DFT results

In2Ir4Mg2B [No. 139] was studied in r2SCAN, where its worst-axis ρ_0λ equals 17.4 ×10⁻¹⁶ Ω m².